Cu2O [#227]; PBEsol; total energy with respect to the Pn-3m structure 228.0 meV per atom